[rVV10] In3GaTeSe3 (space group R3m), Si substituting for Ga, 1 in 4 (remark: doubtful): net magnetic moment of the simulation cell (spin only) = 0.327 μB, highest spin magnetic moment among all atomic sites = 0.032 μB
[r²SCAN] CaAgZn4 (space group F-43m), Sc substituting for Ca, 1 in 4 (remark: doubtful): substitutional energy = -0.2 eV
[PBEsol] V9Cu (space group Cmmm), (010) surface, 7.9 Å film: calculated energy band gap = 0.0 eV
[r²SCAN] Zn₂Hg₃CdTe₆ (space group Pm): unit cell dimension a = 7.867 Å, unit-cell edge length b = 4.528 Å, unit-cell edge length c = 11.11 Å
[r²SCAN] CuFrO(100) surface (space group Cmcm), film 12.2 angstroms in thickness: surface energy σ = 0.2 J m-2
[r²SCAN] Ag4CuIn (space group P3m1): mean density of states in a window of roughly ±0.4 eV centred on EF = 0.267 states/eV per atom
[r²SCAN] BaTeS₃ (space group Pnma) (remark: doubtful: it includes the strain energy of another functional's geometry): E_form = -1.1 eV atom⁻¹
[r²SCAN+D3(BJ)] SnKH (space group P1̄), In_Sn, 1/12 substitution: net magnetic moment of the simulation cell (spin only) = 1 μB, highest spin magnetic moment among all atomic sites = 0.018 μB
[PBEsol] Ni₃Ge, (100) thin film, about 9 Å thick, with copper in place of the outermost nickel (remark: doubtful): mean density of states in a window of roughly ±0.2 eV centred on EF = 0.699 states/eV per atom
[LDA] CoCeSb₂(101) surface (space group P4/nmm), film 7.8 angstroms in thickness: calculated energy band gap = 0.0 eV
[PET-OMat-S (machine-learned potential)] Ni₃Pt₃Fe (space group R3m): K0 = 208 GPa
[r²SCAN] Pt₂Ti₂Mg (space group P4/mbm): E_form = -0.8 eV atom⁻¹
[HSE06] TiNb5 (space group Cmmm), (100) surface, 6.9 Å film: mean density of states in a window of roughly ±0.2 eV centred on EF = 1.015 states/eV per atom
[PBEsol] ordered Mg₀.₇₅Hg₀.₂₅Se (space group P4̄3m): E_form = -1.0 eV atom⁻¹
[TM] BPSe4 (space group P222), As substituting for Se (site 1 of 2), 1 in 32 (remark: doubtful: it includes the strain energy of another functional's geometry): substitutional energy = 1.0 eV
[HSE06] TiMoAlN (space group P-3m1), C substituting for N (next to 6 Mo), 1 in 8: mean density of states in a window of roughly ±0.4 eV centred on EF = 0.401 states/eV per atom
[r²SCAN] Cd2HgO3 (space group Imm2), (010) surface, 5.4 Å film: valence band maximum below the vacuum level = 5.6 eV
[PBEsol] Ga₄Cu₄Ca₃ (space group I4̄3m): mean density of states in a window of roughly ±0.4 eV centred on EF = 0.450 states/eV per atom
[MACE-MPA-0 (machine-learned potential)] SrLa2P (space group R3m), (11-20) surface, 6.1 Å film: surface energy σ = 0.6 J m-2
[PBEsol] SnGaNi (space group F4̄3m), neutral Oᵢ, simulation box of 24 atoms: mean density of states in a window of roughly ±0.4 eV centred on EF = 0.414 states/eV per atom
[DD-RSH-CAM] Zn₃CdBe₄Te₈ (space group P3m1): calculated largest energy gap near the Fermi level = 2.414 eV, calculated energy gap between occupied and unoccupied states = 2.414 eV
[MACE-MPA-0+D3(BJ) (machine-learned potential)] ordered Sn₀.₅Ge₀.₅Se₂ (space group C2/c), nanosheet, 1L nanosheet: E_form = -0.2 eV atom⁻¹
[LDA] CoNbP(010) surface (space group Pnma), film 7.1 angstroms in thickness: work function Φ = 4.6 eV
[r²SCAN+D3(BJ)] Sb₂Se₂S (space group Cm): volume = 26 Å3/atom
[rev-vdW-DF2] MoPt2 (space group Immm), (100) surface, 9.6 Å film: work function Φ = 4.9 eV
[r²SCAN+D3(BJ)-ATM] ZrPtSSe3 (space group Pm): E_form = -1.0 eV atom⁻¹
[PBEsol] Ag₃Cs₃As₂ (space group R3̄m): C44 = 9.15 GPa, Hill-averaged Poisson ratio = 0.334, polycrystalline longitudinal elastic wave velocity vl = 2.403 km/s, polycrystalline transverse sound velocity = 1.200 km/s, ΘD (elastic) = 126.6 K
[PBEsol] ZrCu₂Rb₂S₄(010) surface (space group C2/m), film 7.6 angstroms in thickness: electron affinity (EA) = 2.7 eV
[PBEsol] TaHfVC₃ (space group I4mm): volume = 11 Å3/atom
[r²SCAN] CaCoF5 (space group C2/c), Sr substituting for Ca, 1 in 4 (remark: not the ground state): net magnetic moment of the simulation cell (spin only) = 16 μB, highest spin magnetic moment among all atomic sites = 3.181 μB
[HSE06+D3(BJ)] TiZrHf₂Te₈ (space group C2/m), nanosheet, 2 layers thick: mean density of states in a window of roughly ±0.2 eV centred on EF = 0.162 states/eV per atom
[rVV10] PtCl2Br2 (space group P-1), Te substituting for Br, 1 in 14: net magnetic moment of the simulation cell (spin only) = 1 μB, highest spin magnetic moment among all atomic sites = 0.449 μB